Bi_2 on θ-TaN(0001) terminated by 1 ML NH at the next N sites, most stable 3D or vertical isomer by DFT-PBEsol (remark: an idealized termination) → shortest Bi-Bi distance within the cluster 2.65 Å, shortest distance to a surface H atom 2.83 Å, net Bader charge on the cluster -0.09 e, net Hirshfeld spin moment on the cluster 0.0 μB, adhesion energy against the free cluster frozen in this shape (positive if bound) 0.21 eV
adsorbed bismuth cluster of 2 atoms on clean TiC(100), most stable flat-lying geometry by r2SCAN+rVV10 → shortest Bi-Bi distance within the cluster 3.02 Å, shortest distance to a surface C atom 2.26 Å, net Bader charge on the cluster 0.29 e, net Hirshfeld spin moment on the cluster 0.0 μB, adhesion energy against the free cluster frozen in this shape (positive if bound) 3.75 eV